Within rev-vdW-DF2, the reaction Al(acac)(CH3)2* → Al(CH3)2* + acac* on Rh(111) (acac: acetylacetonate) is found to have an Al-O separation at the saddle point for the dissociating bond of 2.63 Å, a magnitude of the imaginary frequency at the transition state in the rigid-slab approximation of 120 cm-1, a Bader charge on the adsorbate in the transition state (net) of 0.44 e and a zero-point energy contribution to the forward activation barrier of -0.03 eV. the reaction AlH2(hfac)* → AlH2* + hfac* on Al-terminated θ-CuAl2(001) (hfac: hexafluoroacetylacetonate) was studied in rev-vdW-DF2 (remark: DFT didn't follow the whole path), where its Al-O separation at the saddle point for the dissociating bond equals 1.84 Å, its magnitude of the imaginary frequency at the transition state in the rigid-slab approximation equals 149 cm-1, its Bader charge on the adsorbate in the transition state (net) equals -2.19 e and its zero-point energy contribution to the forward activation barrier equals -0.02 eV. Within rev-vdW-DF2, the surface reaction Al(N(CH$_3$)$_2$)2(acac)(ads) → Al(N(CH$_3$)$_2$)2(ads) + acac(ads) on Al/Ir-terminated IrAl(110) (acac: acetylacetonate) (remark: the saddle has no imaginary mode on a rigid slab; the barrier may be too low, as DFT didn't follow the whole path) is found to have an Al-O separation at the saddle point for the dissociating bond of 2.42 Å, a Bader charge on the adsorbate in the transition state (net) of -0.47 e and a zero-point energy contribution to the forward activation barrier of -0.08 eV. Within rev-vdW-DF2, the reaction Al(hfac)(CH3)* → Al(CH3)* + hfac* on Cu(111) (hfac: hexafluoroacetylacetonate) is found to have an Al-O separation at the saddle point for the dissociating bond of 2.96 Å, a magnitude of the imaginary frequency at the transition state in the rigid-slab approximation of 51 cm-1, a Bader charge on the adsorbate in the transition state (net) of 0.12 e and a zero-point energy contribution to the forward activation barrier of -0.05 eV. Al(N(CH$_3$)$_2$)(acac)_ads → Al(N(CH$_3$)$_2$)_ads + acac_ads on a CoAl(110) slab with a mixed Al/Co surface layer (acac: acetylacetonate) was studied in rev-vdW-DF2 (remark: DFT didn't follow the whole path), where its Al-O separation at the saddle point for the dissociating bond equals 2.37 Å, its magnitude of the imaginary frequency at the transition state in the rigid-slab approximation equals 22 cm-1, its Bader charge on the adsorbate in the transition state (net) equals -1.05 e and its zero-point energy contribution to the forward activation barrier equals -0.10 eV. the surface reaction Al(acac)(CH$_3$)(ads) → Al(CH$_3$)(ads) + acac(ads) on NiAl(110) with Al/Ni termination (acac: acetylacetonate) was studied in rev-vdW-DF2 (remark: DFT didn't follow the whole path), where its Al-O separation at the saddle point for the dissociating bond equals 2.55 Å, its magnitude of the imaginary frequency at the transition state in the rigid-slab approximation equals 69 cm-1, its Bader charge on the adsorbate in the transition state (net) equals -0.26 e and its zero-point energy contribution to the forward activation barrier equals -0.04 eV. Within rev-vdW-DF2, the transfer of one CH$_3$CH(CH$_3$)O ligand from adsorbed Al(CH$_3$CH(CH$_3$)O)(C$_2$H$_5$)$_2$ to the Al-terminated γ-TiAl(110) surface to leave adsorbed Al(C$_2$H$_5$)$_2$ (remark: a reactant or product has no intact minimum) is found to have an Al-O separation at the saddle point for the dissociating bond of 2.78 Å, a magnitude of the imaginary frequency at the transition state in the rigid-slab approximation of 150 cm-1, a Bader charge on the adsorbate in the transition state (net) of -1.31 e and a zero-point energy contribution to the forward activation barrier of -0.03 eV. Al(CH$_3$O)I(ads) → AlI(ads) + CH$_3$O(ads) on Al$_3$Ta(110) with Al termination was studied in rev-vdW-DF2 (remark: the saddle has no imaginary mode on a rigid slab), where its Al-O separation at the saddle point for the dissociating bond equals 3.31 Å, its Bader charge on the adsorbate in the transition state (net) equals -1.41 e and its zero-point energy contribution to the forward activation barrier equals -0.02 eV. Within rev-vdW-DF2, the reaction Al(CH3CH(CH2)CH3)(CH3CH(CH3)O)* → Al(CH3CH(CH2)CH3)* + CH3CH(CH3)O* on Al-terminated Al3Ti(110) (remark: the saddle has no imaginary mode on a rigid slab) is found to have an Al-O separation at the saddle point for the dissociating bond of 3.12 Å and a zero-point energy contribution to the forward activation barrier of -0.02 eV. Within rev-vdW-DF2, the splitting of surface-bound Al(C$_2$H$_5$)(acac) into Al(C$_2$H$_5$) and acac adsorbates on the RhAl(110) surface terminated by aluminum and rhodium (acac: acetylacetonate) (remark: the surface itself rearranges; DFT didn't follow the whole path) is found to have an Al-O separation at the saddle point for the dissociating bond of 2.45 Å, a magnitude of the imaginary frequency at the transition state in the rigid-slab approximation of 12 cm-1, a Bader charge on the adsorbate in the transition state (net) of -0.76 e and a zero-point energy contribution to the forward activation barrier of -0.03 eV.